Simulation summary

Formula  Symmetry  Method  Result
rhombohedral mercury(II) orthoborate (Hg3(BO3)2)  R-3c, rhombohedral  r2SCAN+rVV10  energy above the hull (EAH) 0.0 meV atom⁻¹; cohesive energy 4.35 eV atom⁻¹; ρ 8.19 g/cm3; formation energy per atom including spin-orbit coupling -1.446 eV atom⁻¹
monoclinic CoFeS4  P21/c, monoclinic  DFT-r2SCAN  cell volume per atom 13.6 Å³ per atom
trigonal Zr2N  P-3m1, trigonal  DFT-r2SCAN  magnetization 0.13 T; spin polarization ratio at the Fermi level -41 %
RaGa2As2O7  R32  DFT-r2SCAN  conduction-band effective mass parallel to the ab plane 1.8 m_0; electron effective mass along [001] 4.7 m_0
monoclinic Ca2Mg3Si4  C2/m, monoclinic  DFT-r2SCAN  CIE 1976 lightness 73; CIE a* 0.00; b* coordinate in CIELAB colour space -3; C* (CIELAB color) 3
monoclinic AgBi2Se3F  P21/m, monoclinic  DFT-r2SCAN  cell volume per atom 24.7 Å³ per atom
hexagonal ZrNiZn  P-62m, hexagonal  DFT-r2SCAN  Zr 4d PDOS at EF (states/eV/Zr atom) 0.96; Ni 3d PDOS at EF (states/eV/Ni atom) 0.39; Zn 3d PDOS at EF (states/eV/Zn atom) 0.014
ZrPd8Al2  Immm  DFT-r2SCAN  ρλ figure of merit along the worst transport axis 18.7 ×10⁻¹⁶ Ω m²